When defect chalcopyrite CdAl2Te4 (space group I-4) (+3% biaxial strain in the (001) plane, other dimensions held) is calculated with r2SCAN+rVV10, the CBM effective mass is 0.23 m₀.

We ran PBEsol on ordered Ba0.5Ca0.5ZrO3 (space group Amm2, orthorhombic) and found that its CBM effective mass is 0.74 m₀.

When ordered SnS1.75Se0.25 (space group Cm, monoclinic) is calculated with LDA (remark: doubtful), the CBM effective mass is 0.31 m₀.

When ordered W0.5Mo0.5SSe (space group P-3m1, trigonal) (+1% uniaxial strain along [1-100], other dimensions held) is calculated with r2SCAN+D3(BJ) (remark: doubtful), the CBM effective mass is 0.72 m₀.

When ZnMgAsI (space group P3m1, trigonal) is calculated with PBEsol, the CBM effective mass is 0.16 m₀.

We ran r²SCAN on defect chalcopyrite Ga2ZnSe4 (+2% biaxial strain in the (001) plane) and found that its CBM effective mass is 0.17 m₀.

We ran mBJ on CdZn2S2Se (space group P3m1) (+2.4% biaxial strain in the (0001) plane, other dimensions held) and found that its CBM effective mass is 0.24 m₀.

We ran PBE on La2ScAlO6 (space group P4/mmm) and found that its CBM effective mass is 0.64 m₀.

We ran LDA on PtHfS4 (space group P2/m, monoclinic) (-3% uniaxial strain along [001]) and found that its CBM effective mass is 0.43 m₀.

When AlScO3 (space group Cm, monoclinic) is calculated with PBE, the CBM effective mass is 2.14 m₀.

When Ga2YScN4 (space group R3m, rhombohedral) is calculated with PBE, the CBM effective mass is 0.32 m₀.

When Ge2N2O (space group Cmc21) (+2% biaxial strain in the (001) plane) is calculated with PBE, the CBM effective mass is 0.30 m₀.